First-principles data

HSE06 run on diamond cubic elemental silicon in No. 227, (Pt_Si–S_Si) defect complex, charge +1, spin 1/2, about C1 symmetry, nucleus: Si with 4 Si at 2.35 to 2.37 Å, 5.92 Å from the atom with the most spin finished: spin density integrated over the atom's Voronoi cell = 0.028 electrons, local s-channel spin population (PAW-sphere projection) = 0.003 electrons, PAW-sphere p spin population of the atom = 0.011 electrons, d contribution to the site's PAW-sphere spin magnetisation = 0.001 electrons